Crystal	Space group	System	Method	Remark	Result	lab value
niobium nickel selenide Nb<sub>2</sub>Ni<sub>3</sub>Se<sub>8</sub>	#55	-	strained cells' levels (r²SCAN, without spin-orbit coupling)	-	DP constant for holes 1.3 eV	-
Rb<sub>3</sub>BP<sub>2</sub>	#15	-	r²SCAN	-	bulk modulus 18 GPa	-
sulvanite Cu<sub>3</sub>VS<sub>4</sub>	#215	-	r²SCAN	-	bulk modulus 47 GPa	-
LaPd5	Cmmm	-	r²SCAN	-	formation energy -0.54 eV/atom	-
ordered Ga<sub>0.75</sub>Al<sub>0.25</sub>P	#215	temperature: 300	HSE06	-	HSE06 κ<sub>ph</sub>(300 K) along the crystallographic c axis from the Peierls–Boltzmann equation 62.93 W/m·K	-
Dy<sub>2</sub>Cr<sub>2</sub>Fe<sub>12</sub>Al<sub>3</sub> intermetallic	#166	-	r²SCAN	-	G 64 GPa; E-modulus 163 GPa	-
Li(C2H3N)(BF4)	P21/c	-	r²SCAN	-	theoretical density 1.62 g/cm³; E<sub>compound</sub> − E<sub>competing</sub> phases 166 meV/atom; atomization energy per atom 4.79 eV/atom	-
Ca<sub>3</sub>Al intermetallic	#221	-	r²SCAN	-	spin polarization of the current (negative for minority spin) -48 %; smallest principal value of the plasma frequency tensor 2.83 eV; plasma frequency maximized over polarization directions 2.83 eV; ρ<sub>0λ</sub> 22.5 10⁻¹⁶ Ω m²; resistivity–mean free path product along the most favorable axis 22.5 10⁻¹⁶ Ω m²; ρ<sub>0λ</sub> along the worst transport axis 22.5 10⁻¹⁶ Ω m²	-
Mg<sub>2</sub>Tl intermetallic	#189	-	the Boltzmann equation for a metal (r²SCAN, scaled by Ziman's formula, with PBEsol's spin-orbit correction)	-	ρ<sub>ph</sub>(77 K) from Ziman's formula (r2SCAN, with any SOC correction) 5.56 uOhm cm	-
yttrium indium sulfide YIn<sub>3</sub>S<sub>6</sub>	#11	-	HSE06	-	computed direct gap E<sub>g</sub>^dir 2.26 eV	-
Ba<sub>2</sub>CaRhV<sub>2</sub>F<sub>14</sub>	#15	-	r²SCAN+U	-	bulk modulus 61 GPa	-
Ti<sub>2</sub>AsTe<sub>2</sub>	#166	-	Ziman's formula (on r²SCAN's electron-phonon coupling, with PBEsol's spin-orbit correction)	-	r2SCAN phonon-limited temperature coefficient of resistivity α at 300 K with any correction for spin-orbit coupling 0.370 % per K	-
calcium nickel oxide Ca<sub>4</sub>NiO<sub>6</sub>	#167	-	r²SCAN	-	theoretical density 3.96 g/cm³; E<sub>compound</sub> − E<sub>competing</sub> phases -9 meV/atom; atomization energy per atom 5.37 eV/atom	-
Mn<sub>3</sub>GaN (manganese gallium nitride)	#221	(310) face	r²SCAN	-	surface energy 1.34 J m⁻²	-
lithium niobium oxide Li<sub>5</sub>NbO<sub>5</sub>	#12	(110) face	r²SCAN	-	surface energy 0.61 J m⁻²	-
Be<sub>2</sub>SnSiP<sub>4</sub>	#82	-	HSE06	-	computed band gap 1.63 eV	-
SrAs<sub>2</sub>O<sub>6</sub>	#162	-	full matrix elements in PBEsol, on HSE06's bands	-	electron mobility calculated with full electron–phonon matrix elements 65 cm2/V·s	-
ZrSiO<sub>4</sub> (zirconium(IV) silicate)	#141	temperature: 300	Boltzmann equation in PET-MAD, on a structure that the potential relaxed and DFT didn't	-	MLIP-BTE fraction of phonon thermal conductivity arising from intermode tunneling at 300 K 1.57 %; four-phonon scattering rate normalized to the total rate for heat-carrying phonons at 300 K (BTE with MLP force constants) 4.0 %; cutoff MFP giving half of the total lattice thermal conductivity at 300 K by the BTE with a machine-learned force field 49.2 nm; a-axis lattice thermal conductivity at 300 K (BTE, machine-learned potential) 20.20 W/m·K; MLIP-BTE κ<sub>l</sub> ∥ b at 300 K 20.20 W/m·K; c-axis κ<sub>lat</sub> at 300 K from Boltzmann transport with a machine-learned force field 29.64 W/m·K	thermal conductivity = 0.0401 W/(cm K) (zircon, single crystal, in the basal plane, 318.7 K, natural crystal with some impurity), thermal conductivity = 4.05 W/(m K) (zircon, single crystal, along c, 311 K, natural mineral, high vacuum apparatus)
LaCdAsO	#129	carriers: holes	PBEsol, with the gap widened to HSE06's	-	electronic dielectric constant with a scissor shift to the HSE06 band gap 9.1; static permittivity ε<sub>s</sub> (HSE06-corrected band gap) 29.4	-
Sr<sub>2</sub>Cu(SeO<sub>3</sub>)<sub>3</sub>	#2	-	r²SCAN+U	-	theoretical density 4.59 g/cm³; E<sub>compound</sub> − E<sub>competing</sub> phases 3 meV/atom	-
zirconium silver oxide Zr<sub>4</sub>Ag<sub>2</sub>O	#227	-	r²SCAN	-	bulk modulus 140 GPa	-
rock-salt strontium monoxide	-	-	r²SCANh	-	computed band gap 4.61 eV	band gap = 5.8 eV
inverse trirutile Cr2WO6	P42/mnm	-	r²SCAN	without scattering by spins	r2SCAN phonon thermal conductivity in the a direction at 300 K from Boltzmann transport theory 23.54 W/m·K; component of the lattice thermal conductivity tensor along b at 300 K (DFT-r2SCAN, BTE) 23.54 W/m·K; κ<sub>L</sub>,c(300 K) from DFT (r2SCAN) + phonon BTE 24.44 W/m·K; isotropic average of the lattice thermal conductivity tensor at 300 K without isotopic disorder (phonon Boltzmann equation, r2SCAN meta-GGA) 24.14 W/m·K; lattice contribution to the thermal conductivity at 300 K, maximized over direction (Boltzmann equation, r2SCAN functional) 24.44 W/m·K	-
Cu<sub>2</sub>Cd<sub>3</sub>(AsO<sub>4</sub>)<sub>4</sub>	#1	-	r²SCAN+U	-	theoretical density 4.86 g/cm³; E<sub>compound</sub> − E<sub>competing</sub> phases 99 meV/atom	-
Ga3AlSb4	P-43m	(210) surface	r²SCAN+rVV10	-	surface energy 0.86 J m⁻²	-
V<sub>3</sub>GeC<sub>2</sub>	#194	-	r²SCAN	-	maximum local magnetic moment 0.40 Bohr magnetons; magnetic polarization J 0.00 T; Fermi-level spin polarization magnitude 0.00 %; lowest energy among non-FM spin configurations, referenced to FM -5 meV per magnetic atom	-
Ba2V2Te2O11	P21/m	-	r²SCAN+U	-	total magnetic moment per atom 0.00 μ_B/atom	-
barium zirconium sulfide Ba<sub>2</sub>ZrS<sub>4</sub>	#138	-	r²SCAN+rVV10	-	formation energy -2.25 eV/atom	-
RbBi4Se7	C2/m	(20-3) surface	r²SCAN+rVV10	-	surface energy 0.33 J m⁻²	-
Zn2TeS	I-42d	-	DD-r²SCANH with spin-orbit coupling	-	excess of the smallest direct bandgap over the fundamental bandgap at the DD-r2SCANH level 0.00 eV	-
Sc6Ni2Sn	Immm	-	r²SCAN	-	G 39 GPa; E-modulus 100 GPa	-
cubic germanium(II) telluride	-	(111) face	r²SCAN+rVV10	-	surface energy 0.40 J m⁻²	-